Calculated properties

formula  symmetry  case  theory  remark  calculated band-gap energy [eV]  lab value
Ti₂Au(001)  I4/mmm  22.3 Å film  vdW-DF-cx  -  0.00  -
Ni7Zn3  C2/m  (010) surface, 5.4 Å film  PBEsol  -  0.00  -
Sc₂BiSbO₈(100)  Cmmm  10.0 Å film  HISS  doubtful: the run may have ended in a false, metastable or unconverged electronic or spin state  0.00  -
RuPt₄Pd(110)  P4/mmm  3.9 Å film  HSE06  -  0.00  -
Cd2Hg2ZnS5  I-4m2  -  HSEsol  -  1.38  -
MgHgZn2S4  R3m  (11-20) surface, 9.8 Å film  HSE06  -  2.71  -
Sr2PtH6  Cmce  (110) surface, 10.3 Å film  r2SCAN  -  2.22  -
HfWN  P3m1  -  HSE12s+SOC  -  0.00  -
CoRhF6  R-3  -  r2SCAN+rVV10  doubtful: the run may have ended in a false, metastable or unconverged electronic or spin state  0.00  -
zinc-blende CdSe  F-43m  -  PBE0@PBE  -  2.07  band gap = 1.7 eV (zincblende, 300 K)
ZrPdAg(110)  I4mm  4.9 Å film  PBEsol  -  0.00  -
L12 Pt₃In(311)  -  6.0 Å film  SG4  -  0.00  bulk Pt3In (Cu3Au type, Pm-3m): band gap = 0 eV (a metal, no gap)